r2SCAN+rVV10 predicts that orthorhombic O$_8$ReSbSi (C222$_1$) has a formation enthalpy of -1.94 eV/atom.

HSE06 predicts that matlockite-type FIPb has a computed minimum direct band gap of 2.63 eV and a computed E$_g$^SOC of 2.21 eV.

r2SCAN gives orthorhombic GaGe$_7$NbTi$_3$ (Pmm2) a cell volume per atom of 16.1 Å³/atom.

r2SCAN+rVV10 gives tetragonal AsGe$_2$HfTeTi (P4/nmm) (spin-unpolarized) a calculated density of 8.15 g cm⁻³, a cohesive energy per atom of 4.92 eV/atom and a D(E$_F$) of 0.264 per eV per atom.

LDA predicts that the (1 1 1) surface plane of tetragonal Al$_2$GeTi (I$\bar{4}$m2) has a γ$_{surf}$ of 1.51 J/m^2.

r2SCAN predicts that tetragonal Ag$_2$BeS$_4$Sn (I$\bar{4}$) has a calculated density of 4.61 g cm⁻³, a formation energy ΔE$_{cp}$ relative to the most competing phases of 2 meV atom⁻¹ and a cohesive energy per atom of 3.61 eV/atom.

r2SCAN gives monoclinic KP$_2$S$_6$Sb (P2$_1$) a net magnetization of 0.00 Bohr magnetons per atom.

r2SCAN gives monoclinic Cu$_5$LiO$_{12}$Pt$_6$ (P2/m) a largest site-resolved magnetic moment of 0.60 Bohr magnetons, a magnetisation μ$_{0M}$ of 0.03 T, an unsigned degree of spin polarisation at E$_F$ of 72 % and a FM stabilisation energy against the most favourable competing order of -17 meV per magnetic atom.

PBEsol gives the (1 0 0) surface plane of orthorhombic O$_5$PaV (Pbcm) a γ$_{surf}$ of 0.79 J/m^2.

r2SCAN+rVV10 predicts that the (001) surface of Cs3Li2MgPSeS (P21/m) has an ionisation potential from a semi-local functional of 1.59 eV and an electron affinity χ from a semilocal functional of -0.33 eV.

r2SCAN+U gives orthorhombic FeLiO$_4$Ti (Pnma) a formation enthalpy of -2.44 eV/atom.

r2SCAN+rVV10 gives In2GaTe3 (P-3m1) a cell volume per atom of 34.0 Å³/atom.